Ca2TaPt3Si4 (P-4m2) was studied in r2SCAN, where its shear modulus equals 46.2 GPa, its Young's modulus equals 124 GPa, its Poisson ratio equals 0.35, its density equals 8.90 g/cm³, its hydrostatic bulk modulus equals 135 GPa and its universal anisotropy index equals 0.06.